formula; space group; method; volume [Å³/atom]
orthorhombic La₂CuC; Immm, No. 71; optB88-vdW; 25